Computed values

[r2SCAN+rVV10] NaHoCl4 in P-1: K0 = 27 GPa